Formula & Case & Functional & Remark & Result \\
\hline
clean (100)-oriented TiN surface & Al atom (bonded to C and 2 Cl, and to N of the surface) of intact adsorbed AlMeCl2, adsorbed at a surface density of 0.86 × 10¹⁴ per cm² & PBEsol ΔSCF on r2SCAN+rVV10 geometries & not checked against measurements & core-level Al 2p3/2 binding-energy shift (relative to Al bonded to C and 2 Cl in gaseous AlMeCl2, after adding the adsorbate-free surface's work function) -4.03 eV \\
clean (101̄0)-oriented AlN surface & Al atom (bonded to 2 C, and to N of the surface) of intact adsorbed AlEt3, adsorbed at a surface density of 1.08 × 10¹⁴ per cm² & HSE06 ΔSCF on r2SCAN+rVV10 geometries & not checked against measurements; partly dissociated, with a bond stretched by over 18%; at best metastable, as a reacted form is lower & Al 2p3/2 core-level shift relative to Al bonded to 3 C in gas-phase AlEt3 -0.78 eV \\
Al₂O₃(0001) (α phase, clean surface) & surface Al atom (bonded to 3 O, and to F of the adsorbate; 0.3 Å above the adsorbate-free surface's top heavy atom; Al-O 1.71 to 1.74 Å, Al-adsorbate F 1.78 Å) beside intact adsorbed SF4, adsorbed at a surface density of 0.73 × 10¹⁴ per cm² & r2SCAN ΔSCF on r2SCAN+rVV10 geometries & its lab check passed, but had no case like this; partly dissociated, with a bond stretched by over 18%; at best metastable, as a reacted form is lower & Al 2p3/2 binding energy shift relative to the substrate peak -0.05 eV; Al 2p3/2 CLS in the initial-state approximation, relative to the substrate peak -0.53 eV; ΔBE_final(Al 2p3/2) vs. substrate peak 0.48 eV \\
OH-terminated amorphous HfO₂ (6.7 OH nm⁻²) & Al atom (in CH4AlO; bonded to O and C, and to 2 O of the surface) of the adsorbed product of the step O-AlMe2* + H2O → O-AlMe(OH)* + CH4 (earlier: AlMe3 monomer binds at O-H and loses Me as CH4), adsorbed at a surface density of 0.84 × 10¹⁴ per cm² & r2SCAN ΔSCF on r2SCAN+rVV10 geometries & not checked against measurements; one small patch, and a learned potential made the glass; the product may have lower forms & aluminum 2p3/2 core-electron binding energy shift (ΔCEBE) from Al bonded to 3 C in an isolated Al(CH₃)₃ molecule -1.05 eV; initial-state part of the Al 2p3/2 shift relative to Al bonded to 3 C in gaseous AlMe3 0.05 eV; final-state term of the Al 2p3/2 CLS (total minus initial-state part) relative to Al bonded to 3 C in gaseous AlMe3 -1.10 eV \\